Computed values

triclinic Mo₂RuTe₄ (space group P1, #1)
functional: r²SCAN
lattice constant a: 7.120 Å
lattice constant b: 7.164 Å
lattice constant c: 7.181 Å